At the hybrid DFT (HSE06) level, a (110) film of Ti5In4 (about 7 Å thick) shows a computed energy band gap of 0.00 eV.

According to HISS, the (0001) face of Ag8Cu in R-3, No. 148 (13.8-Å-thick slab) has an electronic DOS in a window of about ±0.2 eV centered on the Fermi energy of 0.271 states/eV per atom.

At the DFT (r2SCAN) level, TiNb3C3 in R3m shows an electronic DOS in a window of about ±0.2 eV centered on the Fermi energy of 0.550 states/eV per atom.

At the hybrid DFT (HSE06) level, the (110) face of Y5Ag in P4/mmm, No. 123 (10.0-Å-thick slab) shows a work function φ of 2.78 eV.

At the DFT (r2SCAN) level, Y4S3O4 in Amm2 shows an E_form of -3.22 eV atom⁻¹.

According to r²SCAN+D3(BJ), ordered W0.6Mo0.4S2 in Cm, No. 8 has a computed minimum vertical band gap of 1.667 eV.

According to DFT (r2SCAN), Sr2Ir4ZnSn3 in P-4m2, No. 115 has an electronic DOS in a window of about ±0.4 eV centered on the Fermi energy of 0.395 states/eV per atom.

According to DFT (PBEsol), Pd3Tl2Se2 in R-3m, No. 166 has a V/N of 20.3 Å³/atom.